Calculated properties

- (0 0 1) Pd2Au2AgCu2 surface (space group C2/m), 17.7 Å film: r2SCAN work function 4.77 eV
- SrZn2Al2, (100) slab, about 8 Å thick (on the ordered crystal's own axes): PBEsol (remark: doubtful) density of states within about 0.2 eV of the Fermi level 0.468 states/eV per atom
- MgB4 (space group Pnma), Be_Mg, 1 in 8: PET-OMAD-S (machine-learned potential) substitution energy 1.60 eV
- (1 0 0) MgLaSn surface (space group P4/nmm), 13.8 Å film: optB88-vdW density of states within about 0.2 eV of the Fermi level 0.959 states/eV per atom